Simulation summary

[r2SCAN+rVV10] a free-standing (001) film of 6 cation layers cut from tetragonal (P42/nmc) ZrO2, indexed on a 3.6 × 3.6 × 5.2 Å cell, with 2 HF taken up on each face per 26 Å² cell (remark: not checked against measurements): E(parent bulk) − E(monoclinic P21/c bulk) = 60.9 meV per cation
[PBEsol at r2SCAN's lattice] monoclinic hafnia (space group P2_1/c), N(i), charge +3, C1 symmetry, local vibrational mode: the highest of 3, mainly a stretch of O-N (remark: its lab check passed, but had no case like this): harmonic frequency = 1244 cm-1